Within r2SCAN meta-GGA, ScCuAu$_{4}$Zn$_{2}$ [R-3m] is found to have a volume-specific absorption cross-section σ$_{abs}$/V of a small sphere in H₂O (400–700 nm) of 18 μm²/μm³ and a volume-specific absorption cross-section σ$_{abs}$/V of a small sphere in H₂O (700–1350 nm) of 3.3 μm²/μm³.
Within r2SCAN meta-GGA, Mn$_{8}$Si$_{2}$B$_{3}$ [Pmmn] is found to have an elastic stiffness constant C$_{11}$ of 244 GPa, an elastic stiffness constant C$_{12}$ of 117 GPa, an elastic stiffness constant C$_{13}$ of 96.1 GPa, an elastic stiffness constant C$_{22}$ of 310 GPa, an elastic stiffness constant C$_{23}$ of 61.6 GPa and an elastic stiffness constant C$_{33}$ of 279 GPa.